WC gives strontium titanium ruthenium oxide (Sr2TiRuO6) (Fm-3m, no. 225) (remark: doubtful: it includes the strain energy of another functional's geometry) a mixing enthalpy with respect to Pm-3m SrTiO3 and Pm-3m SrRuO3 of -37.05 meV per atom.